compound  system  method  remark  result
Al(CH<sub>3</sub>)<sub>3</sub>Br(a) → Al(CH<sub>3</sub>)<sub>3</sub>(a) + Br(a) on Al-terminated Al<sub>3</sub>Ta(110) predosed to a coverage of 8.6 C atoms/nm²  periodic surface cell of 1.4 square nanometres  harmonic transition-state theory on optB88-vdW//rev-vdW-DF2  the same calculation in rev-vdW-DF2 missed its lab check on clean surfaces' barriers; the surface itself rearranges; the layer rearranges into a lower form than its reference; the layer has a lower arrangement that the search missed; counts from the reactant's rearranged layer; may include a further rebuilding of the surface  log10 of the forward rate coefficient in s⁻¹ at 200 °C 7.3; log10 of the forward rate coefficient in s⁻¹ at 300 °C 8.4; log10 of the forward rate coefficient in s⁻¹ at 400 °C 9.2
the reaction H2O* → OH* + H* on Mo(110) precovered with 6.2 I per nm²  1.12 nm² cell  harmonic transition-state theory on RPBE//rev-vdW-DF2  -  log10 of the forward rate coefficient in s⁻¹ at 200 °C 6.3; log10 of the forward rate coefficient in s⁻¹ at 300 °C 7.4; log10 of the forward rate coefficient in s⁻¹ at 400 °C 8.2; base-10 logarithm of the per-site reverse rate constant in s⁻¹ at 300 °C and unit coverages -0.4
reaction SiH3N(CH3)2* → N(CH3)2* + SiH3* on Si-terminated CoSi2(111) precovered with 3.6 N(CH3)2 per nm²  periodic surface cell of 1.12 square nanometres  harmonic transition-state theory on rev-vdW-DF2  this method missed its lab check on clean surfaces' barriers; the barrier may be too high, as the path starts above the reactants' lowest state; the layer rearranges into a higher form than its reference, and a lower one may exist; the path may rise further; a lower path may have been missed; only an estimate, as no saddle converged; may be too fast, as any rise to the separated fragments isn't counted  log10 of the forward rate coefficient in s⁻¹ at 200 °C -6.9; log10 of the forward rate coefficient in s⁻¹ at 300 °C -3.8; log10 of the forward rate coefficient in s⁻¹ at 400 °C -1.5; log10 of the unblocked reaction probability per gas-surface encounter at 300 °C (no blocking by the layer) -16.5
H<sub>2</sub>(ads) → 2 H(ads) on Al-terminated RuAl(100), Cl precoverage 5.6 nm⁻²  periodic surface cell of 1.07 square nanometres  harmonic transition-state theory on optB88-vdW//rev-vdW-DF2  the same calculation in rev-vdW-DF2 missed its lab check on clean surfaces' barriers; the search may have missed a lower arrangement of the layer  log10 of the forward rate coefficient in s⁻¹ at 200 °C 1.7; log10 of the forward rate coefficient in s⁻¹ at 300 °C 3.5; log10 of the forward rate coefficient in s⁻¹ at 400 °C 4.8; base-10 logarithm of the per-site reverse rate constant in s⁻¹ at 300 °C and unit coverages 0.4; log10 of the unblocked reaction probability per gas-surface encounter at 300 °C (no blocking by the layer) -9.6
decomposition of adsorbed Ta(CH<sub>3</sub>O)(NH<sub>2</sub>) to adsorbed Ta(CH<sub>3</sub>O)(NH) and adsorbed H on the nitrogen-terminated (10-11) face of ε-TaN  -  harmonic transition-state theory on RPBE//rev-vdW-DF2  the barrier may be too low, as DFT didn't follow the whole path  log10 of the forward rate coefficient in s⁻¹ at 200 °C 3.2; log10 of the forward rate coefficient in s⁻¹ at 300 °C 4.9; log10 of the forward rate coefficient in s⁻¹ at 400 °C 6.1; base-10 logarithm of the per-site reverse rate constant in s⁻¹ at 300 °C and unit coverages -4.5
reaction Rh(cyclo[CCHCHCHCH])(C2H4)2* → Rh(C2H4)2* + cyclo[CCHCHCHCH]* on Si-terminated MnP-type RhSi(011) (axes b < a < c)  -  harmonic transition-state theory on optB88-vdW//rev-vdW-DF2  the same calculation in rev-vdW-DF2 missed its lab check on barriers; an adsorbate's ring lies on the surface, and has nearly left its metal; the saddle has no imaginary mode on a rigid slab; the barrier may be too low, as DFT didn't follow the whole path  log10 of the forward rate coefficient in s⁻¹ at 200 °C 3.7; log10 of the forward rate coefficient in s⁻¹ at 300 °C 5.2; log10 of the forward rate coefficient in s⁻¹ at 400 °C 6.2
the reaction RhCl(PF3)2* + Si* → Rh(PF3)2* + SiCl* on Rh(211) precovered with 4.5 Si per nm²  1.78 nm² cell  harmonic transition-state theory on rev-vdW-DF2  this method missed its lab check on clean surfaces' barriers; a bond is so stretched that an adsorbate may be little more than its pieces; it may split as it lands; may be too fast, as any rise to the separated fragments isn't counted  200 °C forward rate constant per site at unit coverages, log10(k/s⁻¹) 4.7; 300 °C forward rate constant per site at unit coverages, log10(k/s⁻¹) 6.1; 400 °C forward rate constant per site at unit coverages, log10(k/s⁻¹) 7.1
Co(CO)<sub>3</sub>(NO)* → Co(CO)<sub>3</sub>* + NO* over CoAl(110) terminated by Al and Co, H precoverage 4.4 nm⁻²  periodic surface cell of 0.91 square nanometres  harmonic transition-state theory on rev-vdW-DF2  this method missed its lab check on clean surfaces' barriers; the program warned about an electronic state; may be too fast, as any rise to the separated fragments isn't counted  log10 of the forward rate coefficient in s⁻¹ at 200 °C 5.9; log10 of the forward rate coefficient in s⁻¹ at 300 °C 7.2; log10 of the forward rate coefficient in s⁻¹ at 400 °C 8.1; log10 of the unblocked reaction probability per gas-surface encounter at 300 °C (no blocking by the layer) 0.0
the reaction Ir(CH2CHCH2)3* + H* → Ir(CH2CHCH2)2* + CH3CHCH2* on Ir(100)  -  harmonic transition-state theory on optB88-vdW//rev-vdW-DF2  the same calculation in rev-vdW-DF2 missed its lab check on barriers; only an estimate, as no saddle converged  200 °C forward rate constant per site at unit coverages, log10(k/s⁻¹) 9.6; 300 °C forward rate constant per site at unit coverages, log10(k/s⁻¹) 10.1; 400 °C forward rate constant per site at unit coverages, log10(k/s⁻¹) 10.5; base-10 logarithm of the per-site reverse rate constant in s⁻¹ at 300 °C and unit coverages -20.8
reaction Co(iPr-amd)2* → Co(iPr-amd)* + iPr-amd* on Co/Si-terminated CoSi(100) precovered with 10.2 H per nm²  1.56 nm² cell, iPr-amd: N,N'-diisopropylacetamidinate  harmonic transition-state theory on r²SCAN+rVV10//rev-vdW-DF2  the same calculation in rev-vdW-DF2 missed its lab check on clean surfaces' barriers; the energy of spin polarization is rev-vdW-DF2's; close to its periodic image, so may depend on the cell's size; only an estimate, as no saddle converged; the slab's lower magnetic state isn't used; may be too fast, as any rise to the separated fragments isn't counted; may be bound too weakly, as this method favours another spin  log10 of the forward rate coefficient in s⁻¹ at 200 °C 12.0; log10 of the forward rate coefficient in s⁻¹ at 300 °C 12.3; log10 of the forward rate coefficient in s⁻¹ at 400 °C 12.5
Al(CH<sub>3</sub>)<sub>2</sub>ClI* → Al(CH<sub>3</sub>)<sub>2</sub>Cl* + I*, Al/Cu-terminated η2-CuAl(001), axes b < c < a  -  harmonic transition-state theory on RPBE//rev-vdW-DF2  -  log10 of the forward rate coefficient in s⁻¹ at 200 °C 7.7; log10 of the forward rate coefficient in s⁻¹ at 300 °C 8.6; log10 of the forward rate coefficient in s⁻¹ at 400 °C 9.2; base-10 logarithm of the per-site reverse rate constant in s⁻¹ at 300 °C and unit coverages 6.9
splitting of Ti(CH<sub>3</sub>)Cl<sub>2</sub>* into TiCl<sub>2</sub>* + CH<sub>3</sub>* on the mixed silicon/titanium-terminated Ti<sub>5</sub>Si<sub>3</sub>(0001) surface  -  harmonic transition-state theory on r²SCAN+rVV10//rev-vdW-DF2  the same calculation in rev-vdW-DF2 missed its lab check on barriers; run without spin, with rev-vdW-DF2's change with spin added; the program warned about an electronic state  log10 of the forward rate coefficient in s⁻¹ at 200 °C 5.2; log10 of the forward rate coefficient in s⁻¹ at 300 °C 6.4; log10 of the forward rate coefficient in s⁻¹ at 400 °C 7.3; base-10 logarithm of the per-site reverse rate constant in s⁻¹ at 300 °C and unit coverages 1.9
the reaction CHNCH* → CHNC* + H* on Pt(111)  -  harmonic transition-state theory on RPBE//rev-vdW-DF2  -  log10 of the forward rate coefficient in s⁻¹ at 200 °C 4.1; log10 of the forward rate coefficient in s⁻¹ at 300 °C 5.7; log10 of the forward rate coefficient in s⁻¹ at 400 °C 6.9; base-10 logarithm of the per-site reverse rate constant in s⁻¹ at 300 °C and unit coverages 6.9
bond-breaking step Si(CH<sub>3</sub>)<sub>2</sub>(CHCH<sub>2</sub>)* → Si(CH<sub>3</sub>)(CHCH<sub>2</sub>)* + CH<sub>3</sub>* on the Al/Cu-terminated (101) slab of θ-CuAl<sub>2</sub>  -  harmonic transition-state theory on optB88-vdW//rev-vdW-DF2  the same calculation in rev-vdW-DF2 missed its lab check on barriers  log10 of the forward rate coefficient in s⁻¹ at 200 °C 2.9; log10 of the forward rate coefficient in s⁻¹ at 300 °C 4.7; log10 of the forward rate coefficient in s⁻¹ at 400 °C 5.9
reaction Ru(CH3)Cp(CO)2* → RuCp(CO)2* + CH3* on Ru(0001) precovered with 1.9 (Cp) per nm²  periodic surface cell of 1.59 square nanometres  harmonic transition-state theory on rev-vdW-DF2  this method missed its lab check on clean surfaces' barriers; may be too fast, as any rise to the separated fragments isn't counted  log10 of the forward rate coefficient in s⁻¹ at 200 °C 7.0; log10 of the forward rate coefficient in s⁻¹ at 300 °C 8.1; log10 of the forward rate coefficient in s⁻¹ at 400 °C 8.8; log10 of the unblocked reaction probability per gas-surface encounter at 300 °C (no blocking by the layer) 0.0
the reaction CH3CCH2* → CH3CCH* + H* on Al-terminated NiAl(100)  -  harmonic transition-state theory on r²SCAN+rVV10//rev-vdW-DF2  the same calculation in rev-vdW-DF2 missed its lab check on barriers  log10 of the forward rate coefficient in s⁻¹ at 200 °C 8.0; log10 of the forward rate coefficient in s⁻¹ at 300 °C 8.9; log10 of the forward rate coefficient in s⁻¹ at 400 °C 9.5; base-10 logarithm of the per-site reverse rate constant in s⁻¹ at 300 °C and unit coverages 5.8
reaction Ti(C6H6)2* → Ti(cyclo[CCHCHCHCHCH])(C6H6)* + H* on Si-terminated C54-TiSi2(111) precovered with 8.8 Cl per nm²  periodic surface cell of 1.82 square nanometres  harmonic transition-state theory on r²SCAN+rVV10//rev-vdW-DF2  the same calculation in rev-vdW-DF2 missed its lab check on clean surfaces' barriers; the surface itself rearranges; an adsorbed state may be short-lived; the layer has a lower arrangement that the search missed; the barrier may be far too high, as the path may not begin at the reactant's lowest pose; the layer rearranges into a higher form than its reference, and a lower one may exist; may include a further rebuilding of the surface; only an estimate, as no saddle converged; may be too fast, as any rise to the separated fragments isn't counted  log10 of the forward rate coefficient in s⁻¹ at 200 °C 4.8; log10 of the forward rate coefficient in s⁻¹ at 300 °C 6.1; log10 of the forward rate coefficient in s⁻¹ at 400 °C 7.1
the reaction SiH4* + Cl* → SiH3* + HCl* on Si-terminated tetragonal MoSi2(112) precovered with 4.8 Cl per nm²  1.24 nm² cell  harmonic transition-state theory on RPBE//rev-vdW-DF2  the surface itself rearranges; the layer rearranges into a higher form than its reference, and a lower one may exist  200 °C forward rate constant per site at unit coverages, log10(k/s⁻¹) -5.2; 300 °C forward rate constant per site at unit coverages, log10(k/s⁻¹) -2.2; 400 °C forward rate constant per site at unit coverages, log10(k/s⁻¹) 0.0; base-10 logarithm of the per-site reverse rate constant in s⁻¹ at 300 °C and unit coverages 4.2
surface reaction IrCl(CO)<sub>3</sub>(ads) → Ir(CO)<sub>3</sub>(ads) + Cl(ads) on Al/Ir-terminated IrAl(110) initially covered with C<sub>2</sub>H<sub>5</sub> at 3.9 per nm²  periodic surface cell of 1.02 square nanometres  harmonic transition-state theory on r²SCAN+rVV10//rev-vdW-DF2  the same calculation in rev-vdW-DF2 missed its lab check on clean surfaces' barriers; the saddle has no imaginary mode on a rigid slab; may be too fast, as any rise to the separated fragments isn't counted  log10 of the forward rate coefficient in s⁻¹ at 200 °C 8.7; log10 of the forward rate coefficient in s⁻¹ at 300 °C 9.4; log10 of the forward rate coefficient in s⁻¹ at 400 °C 9.8
SiH<sub>4</sub>(a) → SiH<sub>3</sub>(a) + H(a) on Si-terminated Mo<sub>3</sub>Si(110) predosed to a coverage of 7.4 Br atoms/nm²  periodic surface cell of 1.35 square nanometres  harmonic transition-state theory on rev-vdW-DF2  this method missed its lab check on clean surfaces' barriers  log10 of the forward rate coefficient in s⁻¹ at 200 °C 3.8; log10 of the forward rate coefficient in s⁻¹ at 300 °C 5.0; log10 of the forward rate coefficient in s⁻¹ at 400 °C 5.8; log10 of the unblocked reaction probability per gas-surface encounter at 300 °C (no blocking by the layer) -7.2
reaction Zr(C2H5)Cp2Cl* → Zr(C2H4)Cp2Cl* + H* on Al-terminated D023-ZrAl3(110)  -  harmonic transition-state theory on r²SCAN+rVV10//rev-vdW-DF2  the same calculation in rev-vdW-DF2 missed its lab check on barriers  log10 of the forward rate coefficient in s⁻¹ at 200 °C 2.6; log10 of the forward rate coefficient in s⁻¹ at 300 °C 4.2; log10 of the forward rate coefficient in s⁻¹ at 400 °C 5.4; base-10 logarithm of the per-site reverse rate constant in s⁻¹ at 300 °C and unit coverages 3.4
loss of the CH<sub>3</sub>N(CH<sub>3</sub>)CH<sub>2</sub>C(CH<sub>3</sub>)O ligand from Ni(CH<sub>3</sub>N(CH<sub>3</sub>)CH<sub>2</sub>C(CH<sub>3</sub>)O)* to give Ni* + CH<sub>3</sub>N(CH<sub>3</sub>)CH<sub>2</sub>C(CH<sub>3</sub>)O* on the Al termination of Ni<sub>2</sub>Al<sub>3</sub>(10-11)  -  harmonic transition-state theory on rev-vdW-DF2  this method missed its lab check on barriers; the saddle has no imaginary mode on a rigid slab; an earlier saddle may be higher  log10 of the forward rate coefficient in s⁻¹ at 200 °C 3.9; log10 of the forward rate coefficient in s⁻¹ at 300 °C 5.3; log10 of the forward rate coefficient in s⁻¹ at 400 °C 6.3
the reaction Sc(Me-amd)Cp2* → ScCp2* + Me-amd* on Al/Sc-terminated Al3Sc(111) precovered with 2.0 (Cp) per nm²  2.03 nm² cell, Me-amd: N,N'-dimethylacetamidinate  harmonic transition-state theory on optB88-vdW//rev-vdW-DF2  the same calculation in rev-vdW-DF2 missed its lab check on clean surfaces' barriers; the barrier may be too high, as the path starts above the reactants' lowest state; the layer rearranges into a higher form than its reference, and a lower one may exist; DFT didn't follow the whole path; may be too fast, as any rise to the separated fragments isn't counted  log10 of the forward rate coefficient in s⁻¹ at 200 °C -17.8; log10 of the forward rate coefficient in s⁻¹ at 300 °C -12.9; log10 of the forward rate coefficient in s⁻¹ at 400 °C -9.5; log10 of the unblocked reaction probability per gas-surface encounter at 300 °C (no blocking by the layer) -20.7
reaction Hf(N(CH3)2)3(Cp)* → Hf(N(CH3)2)2(Cp)* + N(CH3)2* on Hf/N-terminated HfN(100)  -  harmonic transition-state theory on r²SCAN+rVV10//rev-vdW-DF2  the same calculation in rev-vdW-DF2 missed its lab check on barriers; only an estimate, as no saddle converged  log10 of the forward rate coefficient in s⁻¹ at 200 °C 12.4; log10 of the forward rate coefficient in s⁻¹ at 300 °C 12.4; log10 of the forward rate coefficient in s⁻¹ at 400 °C 12.3; base-10 logarithm of the per-site reverse rate constant in s⁻¹ at 300 °C and unit coverages 0.8; log10 of the reaction probability per incident gas molecule at 300 °C 0.0
reaction EtCpH* → (EtCp)* + H* on Ni/Si-terminated NiSi(111) precovered with 1.9 (EtCp) per nm²  1.54 nm² cell, EtCpH: 1-ethylcyclopentadiene  harmonic transition-state theory on RPBE//rev-vdW-DF2  the reactant is unbound in this method, so this means little  log10 of the forward rate coefficient in s⁻¹ at 200 °C 11.0; log10 of the forward rate coefficient in s⁻¹ at 300 °C 11.5; log10 of the forward rate coefficient in s⁻¹ at 400 °C 11.9
the reaction Al(CH3)Cl2* → AlCl2* + CH3* on Co(0001)  -  harmonic transition-state theory on r²SCAN+rVV10//rev-vdW-DF2  the same calculation in rev-vdW-DF2 missed its lab check on barriers; a bond is so stretched that an adsorbate may be little more than its pieces; the barrier may be far too high, as the path may not begin at the reactant's lowest pose; no saddle, as the path falls straight to the products  log10 of the forward rate coefficient in s⁻¹ at 200 °C 8.3; log10 of the forward rate coefficient in s⁻¹ at 300 °C 8.9; log10 of the forward rate coefficient in s⁻¹ at 400 °C 9.3
the reaction ScCp2Cl* → Sc(cyclo[CCHCHCHCH])CpCl* + H* on Sc/Si-terminated ScSi(010) (axes c < a < b)  -  harmonic transition-state theory on optB88-vdW//rev-vdW-DF2  the same calculation in rev-vdW-DF2 missed its lab check on barriers  log10 of the forward rate coefficient in s⁻¹ at 200 °C 7.7; log10 of the forward rate coefficient in s⁻¹ at 300 °C 8.6; log10 of the forward rate coefficient in s⁻¹ at 400 °C 9.3; base-10 logarithm of the per-site reverse rate constant in s⁻¹ at 300 °C and unit coverages 2.6; log10 of the reaction probability per incident gas molecule at 300 °C 0.0
the reaction SiH2F* → SiH2* + F* on Si-terminated ZrSi2(021) (axes c < a < b)  -  harmonic transition-state theory on r²SCAN+rVV10//rev-vdW-DF2  the same calculation in rev-vdW-DF2 missed its lab check on barriers  log10 of the forward rate coefficient in s⁻¹ at 200 °C 4.0; log10 of the forward rate coefficient in s⁻¹ at 300 °C 5.4; log10 of the forward rate coefficient in s⁻¹ at 400 °C 6.4; base-10 logarithm of the per-site reverse rate constant in s⁻¹ at 300 °C and unit coverages 3.4
fragmentation of surface-bound SiH<sub>3</sub>N(CH<sub>3</sub>)<sub>2</sub> into N(CH<sub>3</sub>)<sub>2</sub> and SiH<sub>3</sub> adsorbates on Si-terminated TaSi<sub>2</sub>(10-12) after preadsorption of 6.5 × 10¹⁴ I atoms/cm²  periodic surface cell of 1.53 square nanometres  harmonic transition-state theory on optB88-vdW//rev-vdW-DF2  the same calculation in rev-vdW-DF2 missed its lab check on clean surfaces' barriers; the surface itself rearranges; an adsorbed state may be short-lived; it may split as it lands; the layer rearranges into a higher form than its reference, and a lower one may exist; the search may have missed a lower arrangement of the layer; may be too fast, as any rise to the separated fragments isn't counted  log10 of the forward rate coefficient in s⁻¹ at 200 °C -24.4; log10 of the forward rate coefficient in s⁻¹ at 300 °C -18.5; log10 of the forward rate coefficient in s⁻¹ at 400 °C -14.4
step Si<sub>3</sub>H<sub>8</sub>* + F* -> SiH<sub>3</sub>SiH<sub>2</sub>SiH<sub>2</sub>* + HF* on Si-terminated tetragonal WSi<sub>2</sub>(112) at 14.5 F per nm² precoverage  periodic surface cell of 1.24 square nanometres  harmonic transition-state theory on optB88-vdW//rev-vdW-DF2  the same calculation in rev-vdW-DF2 missed its lab check on clean surfaces' barriers; the surface itself rearranges; the layer rearranges into a lower form than its reference; the layer has a lower arrangement that the search missed; may include a further rebuilding of the surface  200 °C forward rate constant per site at unit coverages, log10(k/s⁻¹) -8.1; 300 °C forward rate constant per site at unit coverages, log10(k/s⁻¹) -4.7; 400 °C forward rate constant per site at unit coverages, log10(k/s⁻¹) -2.2